First-principles data

compound, symmetry, system, theory, remark, formation energy [eV]
Cs1 I1 O6 Ti1, "P312, no. 149", "neutral Ar at an interstitial site, 27-atom cell, from the pure elements", r²SCAN+D3(BJ)-ATM, -, 0.7
Hf4 Se9 Sn1 Te1, "Cm, no. 8", "neutral Hf vacancy (site 3 of 4), 30-atom cell, from the pure elements", PET-OMat-S+D3(BJ) (machine-learned potential), "doubtful: the cell, or its vacuum, may be too small for this result", 5.9
Zn3Se2Te, P3m1, "neutral Te-on-Se antisite (site 1 of 2), 24-atom cell, from the pure elements", PBEsol+D3(BJ), doubtful: it includes the strain energy of another functional's geometry, 0.6
Sc4InC2S, P-6m2, "neutral N interstitial, 32-atom cell, from the pure elements", hybrid DFT (HSE06), doubtful: it includes the strain energy of another functional's geometry, 0.0
C2 Ge3 Si3 Sn2, "C2, no. 5", "neutral antisite Ge on the C sublattice, 30-atom cell, from the pure elements", DFT (PBEsol), -, -0.2
hafnium tantalum niobium carbide (Hf₃Ta₂NbC₆), "P3̄m1, no. 164", "neutral antisite Ta on the Hf sublattice (site 2 of 2), 36-atom cell, from the pure elements", AM05, doubtful: it includes the strain energy of another functional's geometry, 0.9
potassium cadmium bismuth chloride (KCdBiCl₆), "P312, no. 149", "neutral Cl self-interstitial, 27-atom cell, from the pure elements", SevenNet-l3i5 (machine-learned potential), -, 0.2
magnesium cadmium mercury telluride (MgCd₃Hg₃Te₇), "Cm, no. 8", "neutral Te vacancy (site 5 of 7), 42-atom cell, from the pure elements", hybrid DFT (HSE06), doubtful: it includes the strain energy of another functional's geometry, 2.6
Ag-In-Sn compound Ag₂In₆Sn, "Cm, no. 8", "neutral antisite Sn on the In sublattice (site 6 of 6), 27-atom cell, from the pure elements", hybrid DFT (HSE06), doubtful: it includes the strain energy of another functional's geometry, 0.2
La-Ga-Sn compound La₅Ga₂Sn, "I4/mcm, no. 140", "neutral antisite Sn on the La sublattice (6-fold site), 32-atom cell, from the pure elements", MS0, doubtful: it includes the strain energy of another functional's geometry, -0.7
lead tin sulfide (Pb₃SnS₄), "Pmn2₁, no. 31", "neutral S vacancy (site 1 of 3), 32-atom cell, from the pure elements", hybrid DFT (HSE06), -, 2.2
Ti-Nb-Zn compound TiNbZn₂, "P4/mmm, no. 123", "neutral N at an interstitial site, 32-atom cell, from the pure elements", hybrid DFT (HSE06), doubtful: it includes the strain energy of another functional's geometry, -1.8
lithium iridium oxide (Li₃IrO₄), "P1̄, no. 2", "neutral O vacancy (next to 2 Ir and 4 Li), 32-atom cell, from the pure elements", hybrid DFT (HSE06), doubtful: it includes the strain energy of another functional's geometry, 3.0
silver mercury tin telluride (Ag₂HgSnTe₄), "I4̄2m, no. 121", "neutral antisite Te on the Ag sublattice, 32-atom cell, from the pure elements", optB88-vdW, doubtful: it includes the strain energy of another functional's geometry, 0.9
Mo2 S3 Te1, "Pmc2₁, no. 26", "neutral antisite Mo on the Te sublattice, 24-atom cell, from the pure elements", r²SCAN+rVV10, -, 3.8
InGaAl4Sb6, Pm, "neutral Al-on-In antisite, 48-atom cell, from the pure elements", r²SCAN+rVV10, -, -0.2